Computed values

compound, symmetry, functional, result
tetragonal AuCu5Pd4, P4/mmm, r2SCAN, calculated band gap 0.00 eV
BiCdSe2Br, Pnma, r2SCAN+rVV10, elastic constant (C44) 25.3 GPa; elastic constant (C55) 17.5 GPa; elastic constant (C66) 15.2 GPa
MoIrGa, I4mm, r2SCAN, field gradient Vzz (Mo) 5.97 ×10²¹ V/m²; field gradient's asymmetry (Mo) 0.00; quadrupole coupling size (Mo) 3.17 MHz; highest NQR line (Mo) 0.952 MHz; field gradient Vzz (Ga) -5.41 ×10²¹ V/m²; field gradient's asymmetry (Ga) 0.00
orthorhombic Cu2Mg5Sr, Immm, r2SCAN, unscreened plasma energy of free electrons 5.84 eV; least unscreened plasma energy over polarisations 5.47 eV; lowest plasmon 10.22 eV; plasmonic quality −ε1/ε2 at 633 nm 1.3; sunlight absorbed by an opaque piece 21 %; daylight through a 10 nm film 34 %
triclinic C6H20CuNiO16, P-1, r2SCAN+U+rVV10, site moments (Cu) 0.71 μB; site moments (Ni) 1.74 μB
monoclinic BiLi5Si2O8, C2, r2SCAN, volume 11.4 Å³/atom
Sc6Ru5Ag, Immm, r2SCAN, wavelength (dip in reflectance) 460 nm; reflectance (dip in reflectance) 39 %
trigonal ScNa2Cs3F9, P-3m1, r2SCAN, nearest neighbours (Sc–F) 2.03 Å; nearest neighbours (Na–F) 2.30 Å; nearest neighbours (Cs–F) 3.10 Å